DFT-r2SCAN gives L12 TiAl3 [Pm-3m] a volume of 15.5 Å³ per atom.

DFT-r2SCAN predicts that Co23Rh24AgAs24 [Pm, monoclinic] has a volume of 13.1 Å³ per atom.

r2SCAN+rVV10 gives Bi24RuSb7S48 [P1, triclinic] a density of 5.98 g/cm³, an energy above competing phases of 62 meV/atom and a cohesive energy of 3.31 eV/atom.

r2SCAN+rVV10 predicts that the (331) surface of Ag [Fm-3m] has a work function of 4.22 eV. When Ag (Fm-3m) is measured, the work function is 4.7 eV (clean surface).